Ba₂Sn (space group Fm-3m) was studied in r2SCAN, where its electron density-of-states effective mass equals 3.6 m₀, its conduction band effective density of states N_c at 300 K equals 1.7e+20 per cm³, its energy offset of the second conduction band from the first equals 0.86 eV, its effective mass (holes) equals 1.0 m₀, its valence-band density-of-states effective mass equals 4.5 m₀ and its N_v at 300 K equals 2.4e+20 per cm³.